Computed values

Si2SeS2 (Cc) was studied in revPBE0, where its computed smallest direct gap equals 3.664 eV.

Within HSE06, As2 Hg1 Na2 Rb2 (R-3m, #166) is found to have a computed smallest direct gap of 1.173 eV.

Al2In2BiAsSb2 (Fmm2) was studied in HSE06, where its computed smallest direct gap equals 0.708 eV and its m$_h$* (harmonic average over directions) equals 0.106 m_e.

rock-salt CaO (Fm-3m, #225) ((110) plane strained biaxially by +1%) was studied in HSE06, where its computed smallest direct gap equals 5.649 eV. Experiment gives unstrained CaO (NaCl structure, Fm-3m) a smallest direct gap of 6.88 eV (2 K, at X).

Within HSE06, Hf1 O3 Zn1 (R3c, #161) is found to have a computed smallest direct gap of 5.338 eV, a m$_h$* (harmonic average over directions) of 2.336 m_e, an isotropic shear modulus μ (Hill approximation) of 85.42 GPa, a Young's modulus E in the Hill approximation of 221.3 GPa, a C11 of 316.8 GPa and a C12 of 142.7 GPa.

Mg1 O1 (I4/m, #87) was studied in B3LYP, where its computed smallest direct gap equals 5.379 eV. In experiments on Mg1 O1 (rock-salt, Fm-3m), the band gap is 7.8 eV (approximate).

Within LC-ωPBE, SnZnS2 (R3m) is found to have a computed smallest direct gap of 6.186 eV.

Mg2Zn2SeTe3 (P-4m2) (+0.75% shear strain between [100] and [001]) was studied in r²SCAN+SOC, where its computed smallest direct gap equals 1.959 eV.

Ga1 Nb1 O4 (F-43m, #216) (uniaxial strain ε = +1.5% along [110]) was studied in PBEsol, where its computed smallest direct gap equals 5.093 eV.

ordered Sn$_{0.1}$Ge$_{0.2}$Si$_{0.7}$ (R3m, #160) was studied in r²SCAN (remark: doubtful: the gap is so narrow that the bands may be crossed or inverted), where its computed smallest direct gap equals 0.553 eV.

Ca3BBiO3 (P63/mmc) (on the lattice of Ca3BSbO3) was studied in HSE06, where its computed smallest direct gap equals 2.694 eV.

Within HSE06, CdHgZn2S4 (Cm) (at 6 GPa) is found to have a computed smallest direct gap of 2.207 eV.

RbIF2 (P63/mmc) was studied in HSE06, where its computed smallest direct gap equals 3.436 eV.

Cd1 Hf1 N2 (R-3m, #166) ((0001) plane strained biaxially by -1.6%) was studied in HSE06, where its computed smallest direct gap equals 3.291 eV, its total energy per atom referenced to zero strain equals 10.20 meV atom⁻¹ and its avg. in-plane stress (+ = tension) equals -8.044 GPa.

Within LDA, Pt1 S5 Se1 Sn2 (P3m1, #156) is found to have a computed smallest direct gap of 1.158 eV.

ordered Hg$_{0.5}$Zn$_{0.5}$S$_{0.75}$Te$_{0.25}$ (P3m1, #156) was studied in HSE06 (remark: doubtful: the run may have ended in a false, metastable or unconverged electronic or spin state), where its computed smallest direct gap equals 0.169 eV.